With r2SCAN on r2SCAN+rVV10 geometries, we obtain for a surface Mo atom (bonded to 10 Mo, and to 3 C of the adsorbate; level with the adsorbate-free surface's top heavy atom) beside the adsorbed product of the step aniline → NHPh* + H* (aniline dissociates at a bond to H) on clean (110) surface of molybdenum (areal coverage of 0.89 per square nanometer) (remark: the product may have lower forms) a ground-state QTAIM charge of Mo of 0.31 e and a Bader atomic charge q(Mo) in the core-hole final state, hole charge counted of -0.16 e.